Computed values

* In3Al4As4Sb3 (Cm), substitutional Mg on the Al site (MgAl) (site 4 of 4), 1 in 12: TM (remark: doubtful: it includes the strain energy of another functional's geometry) substitutional energy 0.07 eV
* Zr2AuAg (P4/mmm), (110) facet, 8.6 Å film: PET-OMat-S (machine-learned potential) surface energy γ 1.27 J/m2
* LaY3Ag2 (P4/mmm): r²SCAN density of states N(E) averaged over approximately EF ± 0.4 eV 1.047 states/eV per atom
* HfZr2TiSi8 (Amm2), Ta substituting for Zr, 25% Ta: HSE density of states N(E) averaged over approximately EF ± 0.4 eV 0.264 states/eV per atom
* Cd4Zn3HgSe4Te4 (Cm): MACE-MPA-0+D3(BJ) (machine-learned potential) atomic volume 29.6 A^3/atom
* Sc2AuAg3 (P4mm): r2SCAN-L density of states N(E) averaged over approximately EF ± 0.4 eV 0.406 states/eV per atom
* Nb2MoSe6 (P-1), neutral Nb interstitial, 36-atom cell, from the pure elements: rVV10 energy of formation 0.46 eV
* Nb4ZnSi (P4/mcc), (101) facet, 7.8 Å film: GGA-PBEsol E_vac − EF 4.11 eV
* ilmenite-type ZnSiO3 (R-3), substitutional Ni on the Zn site (NiZn), 1 in 8: PBEsol+DMFT largest paramagnetic-state d-shell local moment at long times 1.888 Bohr magnetons, largest instantaneous d-shell moment m_inst 1.917 Bohr magnetons
* Sr2Zr2Sb2OF2 (I4/mmm), neutral Sr vacancy (VSr), 36-atom cell: GGA-PBEsol density of states N(E) averaged over approximately EF ± 0.4 eV 0.305 states/eV per atom
* GdCu2In (Fm-3m): r²SCAN (remark: doubtful: it includes the strain energy of another functional's geometry) formation energy per atom -0.32 eV atom⁻¹
* La2RhNi3Si4 (P-4m2), neutral La self-interstitial (La_{i}), 30-atom cell: HSE density of states N(E) averaged over approximately EF ± 0.4 eV 0.345 states/eV per atom
* W7Co6 (R-3m), (10-11) facet, 4.1 Å film: r2SCAN+rVV10 density of states N(E) averaged over approximately EF ± 0.2 eV 1.365 states/eV per atom
* USiO4 (I41/a): GGA-PBEsol (remark: doubtful) density of states N(E) averaged over approximately EF ± 0.4 eV 0.875 states/eV per atom, electron spin polarization in an energy window around EF 99.12 %
* ScZrN2 (R-3m), (11-20) facet, 6.4 Å film: HSE12s E_vac − EF 2.71 eV
* Cs2PtF4Cl2 (I4/mmm): PET-MAD-S 1.6+D3(BJ) (machine-learned potential) Voigt–Reuss–Hill shear modulus 10.35 GPa, VRH-averaged elastic modulus E 26.26 GPa, elastic constant C11 47.93 GPa, elastic constant C12 12.26 GPa, elastic constant C13 7.38 GPa, elastic constant C33 27.76 GPa